Simulation summary

## argutite (germanium(IV) oxide), +1% uniaxial strain parallel to [001]
HSE06@PBE results
calculated direct gap E_g,dir: 3.350 eV
measured: unstrained GeO2 (rutile, P42/mnm): band gap = 4.68 eV

## CuMn7C2 (space group P4/mmm)
r2SCAN results
DOS(E_F): 0.666 states/eV per atom
spin polarization near the Fermi level: 36.14 %
largest local magnetic moment (spin contribution): 3.692 Bohr magnetons

## hexagonal close-packed thulium, uniaxial ε_[11-20] = -3%, ε_⊥ = 0
PBEsol results
remark: doubtful
energy difference ΔE with respect to the unstrained lattice: 4.588 meV per atom

## RuPtIr4Si6 (space group I-42m)
PET-OMat-S (machine-learned potential) results
remark: doubtful: it relaxed to a cell whose proportions differ from the given one's by over 8%
softest optical mode frequency at q = 0 (negative if unstable): -33.38 1/cm